First-principles data

## slab of Pca2_1 Hf0.5Zr0.5O2(001) in contact on both sides with the Si face of short-circuited CoSi2(001) electrodes, 8 cation planes thick, ordered alloy, fluorite-type CoSi2 strained to fit the film, abrupt single-domain model, polarization counted from cubic fluorite, with 1/2 O added and 1/2 H added for each outermost cation at its top interface, polarized away from the top interface, at the interface that the polarization points away from
r2SCAN+rVV10 results
remark: not checked against measurements; the electrode is strained by up to 5.1%; an electrode reconstructed
distance from the film's outermost cations to the electrode's first plane: 2.95 Å
buckling of the electrode's first plane: 0.13 Å
Bader charge of the nearer half of the electrode: 10.47 e/nm²
mean Bader charge of the film's outermost H: -0.66 e
mean Bader charge of the film's outermost O: -1.48 e
greatest height of the film's H beyond its outermost cations: 1.51 Å

## vacuum-separated ZrO2 (100) slab containing 6 cation planes and constructed from the non-centrosymmetric orthorhombic structure (space group Pca2_1), clean 1×2 slab, polar direction c, 1 V_O and 1 substitutional Zn on Zr sites per 51 Å² cell, dopants in cation layer 1 (surface)
r2SCAN+rVV10 results
remark: not checked against measurements; the k-mesh can miss a band edge
ionisation energy (face near the dopants): 7.57 eV
ionisation energy (far face): 7.51 eV
electron affinity (face near the dopants): 3.63 eV
electron affinity (far face): 3.56 eV
calculated band gap (counting any surface states): 3.95 eV

## wet-chemical oxidation of the Si-Si bond in the silicon model cluster SiH3-SiH3 by aqueous Cl2, single-step oxidation in 1 M etchant, 3 extra water molecules treated explicitly
PBE0-D3(BJ)/SMD//B3LYP-D4 results
remark: this method missed its lab check
Gibbs energy barrier at 25 °C (largest rise from the reactants or any minimum reached first): 83.6 kJ/mol
log10 of the Eyring rate per bond in s⁻¹ (25 °C, 1 mol/L of etchant): -1.9

## TS1 structure for attack of HCl on Zn(OH)(H2O)2-TeH (a molecular model of ZnTe) leading to Zn–Te cleavage in water, 3 further explicit waters, etchant at 1 mol/L, its parts already together, a path on which the metal first binds the new group; at this point: Zn-Cl forms
B3LYP-D4/C-PCM results
Zn-Te distance (bond to the leaving group): 2.572 Å
magnitude of the imaginary frequency: 64 cm-1
Zn-Cl distance (forming bond): 2.958 Å
angle between the forming bond and the bond to the leaving group: 89 degrees